Within DFT-PBEsol, Al2 As3 Ga2 Sb1 [Amm2] is found to have a bulk modulus B of 65 GPa.
Within PET-OMAD-S (machine-learned potential), InGaB2N4 [I-42m] is found to have a bulk modulus B of 232 GPa.
Within DFT-PBEsol, Br2 P1 Sb1 Sr4 [I-4m2] is found to have a bulk modulus B of 30 GPa.
Al3 Ga2 O8 [C2/m] was studied in DFT-HSE06, where its bulk modulus B equals 192 GPa.
Within PET-MAD-S 1.6+D3(BJ) (machine-learned potential), Cs1 Li1 Mg1 Te2 [I-4m2] is found to have a bulk modulus B of 21 GPa.
Ge2 Pd1 Pt1 S4 Se2 [Cm] was studied in rVV10, where its bulk modulus B equals 31 GPa.
Ca1 F6 Fe1 In1 [P312] was studied in SevenNet-l3i5 (machine-learned potential), where its bulk modulus B equals 27 GPa.
S1 Se2 Te1 Zn4 [Amm2] was studied in DFT-PBEsol, where its bulk modulus B equals 62 GPa.
B1 O2 S1 Y1 [Cmc21] was studied in DFT-PBEsol, where its bulk modulus B equals 66 GPa.
Within PET-OMAD-S (machine-learned potential), Pd1 Si2 W1 [P4/mmm] is found to have a bulk modulus B of 199 GPa.
Within PET-OMat-S (machine-learned potential), Ba1 Ca1 P2 Zn1 [Cmc21] is found to have a bulk modulus B of 48 GPa.
Within HSE06+D3(BJ), ordered W0.75Mo0.25O2 [Pmm2] is found to have a bulk modulus B of 134 GPa.
Within DFT-PBEsol, Ga1 Mn1 V1 [I4mm] is found to have a bulk modulus B of 200 GPa.
Within SevenNet-l3i5 (machine-learned potential), ZrAl2Si [I4/mmm] is found to have a bulk modulus B of 106 GPa.
Within PET-OMat-S (machine-learned potential), CaCuGeSi2 [I4mm] is found to have a bulk modulus B of 74 GPa.
Within DFT-PBEsol, TiTa2C2 [Immm] is found to have a bulk modulus B of 233 GPa.
Within DFT-PBEsol, In4 La3 S12 Y1 [Pm] is found to have a bulk modulus B of 71 GPa.
Within DFT-PBEsol, Fe3 Ni2 [Immm] is found to have a bulk modulus B of 189 GPa. In experiments on Fe0.60Ni0.40 (alloy, Fm-3m), the bulk modulus is 129 GPa (paramagnetic-state modulus).
La2 O6 Sn1 Sr1 [R-3] was studied in PET-OMAD-S (machine-learned potential), where its bulk modulus B equals 67 GPa.
Within DFT-PBEsol, Ga2AlPN2 [Imm2] is found to have a bulk modulus B of 140 GPa.
Within GFN1-xTB (tight binding), As1 B5 P3 Sb1 [R3m] is found to have a bulk modulus B of 154 GPa.
Within DFT-PBEsol, Br5 Fr2 Na3 [C2/m] is found to have a bulk modulus B of 16 GPa.
ordered In0.75Ga0.25Se [R3m] was studied in MACE-MPA-0+D3(BJ) (machine-learned potential), where its bulk modulus B equals 27 GPa.
Ba1 Pt1 Zn1 [P63/mmc] was studied in DFT-HSE06, where its bulk modulus B equals 53 GPa.
Mg1 O4 [P2/m] was studied in r2SCAN+D3(BJ) (remark: doubtful: the cell is unstable against strain in DFT), where its bulk modulus B equals 40 GPa.
Al2 Ga1 In2 P5 [I-4m2] was studied in GFN1-xTB (tight binding), where its bulk modulus B equals 71 GPa.
Ca2RhCuGa [Imm2] was studied in DFT-PBEsol, where its bulk modulus B equals 68 GPa.
Within DFT-PBEsol, Co1 Ru1 W1 [Imm2] is found to have a bulk modulus B of 285 GPa.
Within MACE-MPA-0 (machine-learned potential), Ge4 Si2 V3 [C2] is found to have a bulk modulus B of 174 GPa.
Within DFT-r2SCAN, Hf3 O1 Zr1 [Pm-3m] is found to have a bulk modulus B of 144 GPa.
Within DFT-r2SCAN, Cu1 Hf1 P1 [P-6m2] is found to have a bulk modulus B of 175 GPa.
Within vdW-DF3-opt2, NaMg2InSe2S2 [Fmm2] is found to have a bulk modulus B of 42 GPa.